1. GaAlP2 [P-4m2], ε_biax = -1% in the (001) plane: TASK hole mass (harmonic mean over directions) 0.308 m_e
2. GeHf2O6 [C2]: LDA (remark: doubtful) hole mass (harmonic mean over directions) 2.888 m_e
3. Al6P5As [C222]: WC hole mass (harmonic mean over directions) 0.311 m_e
4. InCrBr3 [P21/c], -1.5% biaxial strain in the (001) plane: rev-vdW-DF2 (remark: doubtful: the gap is so narrow that the bands may be inverted) hole mass (harmonic mean over directions) 1.525 m_e
5. anduoite (RuAs2), +0.75% uniaxial deformation along [010]: PBE+SOC (remark: doubtful) hole mass (harmonic mean over directions) 0.289 m_e
6. In2Ga4ScAlSe12 [P1]: PBEsol hole mass (harmonic mean over directions) 0.786 m_e
7. InAl2N3 [Cc], -0.75% biaxial strain in the (001) plane: PBEsol hole mass (harmonic mean over directions) 0.722 m_e, energy relative to the unstrained cell 1.688 meV/atom, mean in-plane stress, positive in tension -2.911 GPa
8. Sr3Hf2SnO9 [P4/mmm], +5.4% shear strain between [110] and [001]: RPBE hole mass (harmonic mean over directions) 1.377 m_e
9. NaAsSeTe [R3m]: WC (remark: doubtful) hole mass (harmonic mean over directions) 0.493 m_e
10. rhombohedral LaAlO3 [R-3c], +3% biaxial strain in the (11-20) plane, other dimensions held: PBEsol hole mass (harmonic mean over directions) 1.381 m_e, energy relative to the unstrained cell 25.63 meV/atom, mean in-plane stress, positive in tension 12.33 GPa
11. Ge4SSe2Te [Pm], +0.5% uniaxial deformation along [010]: rev-vdW-DF2 hole mass (harmonic mean over directions) 0.505 m_e, energy relative to the unstrained cell 0.096 meV/atom, uniaxial stress, positive in tension 0.257 GPa
12. Mo2SSe3 [Pmn21], ε_biax = -1.6% in the (001) plane: r²SCAN+D3(BJ) hole mass (harmonic mean over directions) 0.977 m_e, energy relative to the unstrained cell 8.190 meV/atom, mean in-plane stress, positive in tension -4.077 GPa